DFT results

## L12 PtNi3 (space group Pm-3m, cubic)
PBEsol results
density of states within about 0.4 eV of the Fermi level: 1.523 states/eV per atom
spin polarisation near the Fermi level: -48.49 %
largest spin moment on one atom: 0.668 μB

## Tl2CuAsO4 (space group P2_1, monoclinic), neutral Tl vacancy (V_Tl) (4-fold site), supercell of 32 atoms
r2SCAN results
net spin moment of the cell: 1 μB
largest spin moment on one atom: 0.223 μB

## Sc3NiZn2 (space group C2/m), Fe substituting for Ni, 1 in 4
HSE06 results
density of states within about 0.4 eV of the Fermi level: 0.499 states/eV per atom

## AuCuSeS3 (space group P21/m), (001) surface, 7.6 Å film
HSE03+SOC results
ionization potential: 5.57 eV